DFT results

| Formula | Symmetry | Case | Method | Remark | ω_max(Γ) [cm⁻¹] |
|---|---|---|---|---|---|
| ZnSi | R-3m | - | r2SCAN | without LO-TO splitting | 189 |
| BaGaAlSe4 | P4/nbm | - | MACE-MPA-0 (machine-learned potential) | without LO-TO splitting | 369 |
| RuMo2Ti2 | I4/mmm | - | HSE06 | without LO-TO splitting | 355 |
| Bi5In2Ga3 | I-4m2 | (100) in-plane biaxial strain of +1.6% | r2SCAN | without LO-TO splitting | 181 |
| Cu4SiGeSe6 | Cm | - | PET-OMat-S (machine-learned potential) | without LO-TO splitting | 391 |
| WTiMo2C4 | Pmm2 | - | SevenNet-0 (machine-learned potential) | without LO-TO splitting | 656 |
| CuBa2Se3 | Immm | - | r2SCAN | without LO-TO splitting | 224 |
| In2ScLaN4 | Cmmm | - | HSE06 | without LO-TO splitting | 616 |
| Rh7Ga | Fm-3m | - | HSE06 | without LO-TO splitting | 265 |
| AlAu2 | Fm-3m | - | r2SCAN | without LO-TO splitting | 272 |
| Al2InCNO | R-3m | - | r2SCAN | without LO-TO splitting | 708 |
| Hg2SeTe | P3m1 | on the lattice of Cd2SeTe | PBEsol | without LO-TO splitting | 172 |
| SrBaTe2 | R-3m | uniaxial ε_[11-20] = +3%, ε_⊥ = 0 | r2SCAN | without LO-TO splitting | 128 |
| HgGa4P4Te | R3m | -2.4% biaxial strain in the (0001) plane | PBEsol | without LO-TO splitting | 370 |
| CrCl3 | R-3c | - | MACE-MPA-0 (machine-learned potential) | without LO-TO splitting | 319 |
| GaAlIn4P4Sb2 | P1 | in the In4AlGaAs4Sb2 lattice | PBEsol | without LO-TO splitting | 367 |
| TiWS2Se2 | P-6m2 | - | optB88-vdW | without LO-TO splitting | 401 |
| Hf3Rh2Cu | P4/mmm | - | PBEsol | without LO-TO splitting | 160 |
| BiZrY | I4/mmm | in the ScZrBi lattice | r2SCAN | without LO-TO splitting | 219 |
| Ti5Te | Cmmm | under 16 GPa | PET-OMAD-S (machine-learned potential) | without LO-TO splitting | 316 |
| CuAgCdGeS2Te2 | C2 | on the lattice of CuAgCdSiS2Te2 | r2SCAN | without LO-TO splitting | 329 |
| ScCu2Sn3 | P6/mmm | on the lattice of ScCu2Al3 | r2SCAN | without LO-TO splitting | 412 |
| Nb10SnPb | C2/m | -0.75% uniaxial strain along [100] | r2SCAN | without LO-TO splitting | 245 |
| SrCs2Cl4 | I4/mmm | in the Cs2CaCl4 lattice | PBEsol | without LO-TO splitting | 336 |
| Ga2Ag2S3Se | C2 | - | r2SCAN | doubtful: two programs disagree under PBEsol; without LO-TO splitting | 353 |
| AlCo2Si2 | P-3m1 | (10-10) in-plane biaxial strain of +0.75% | PBEsol | without LO-TO splitting | 423 |
| CdMg3O4 | Imm2 | - | PBEsol | without LO-TO splitting | 582 |
| AgPtY2 | Amm2 | - | r2SCAN | without LO-TO splitting | 178 |
| NaBaZr2O6 | P4/mmm | - | HSE06 | without LO-TO splitting | 742 |
| In3MgBa2 | Cm | (001) in-plane biaxial strain of -1.5% | PBEsol | without LO-TO splitting | 223 |
| WSeTe | C2/m | (100) in-plane biaxial strain of -3% | rVV10 | without LO-TO splitting | 279 |
| AlB2-type HfB2 | - | (10-10) in-plane biaxial strain of +1.5% | PBEsol | without LO-TO splitting | 832 |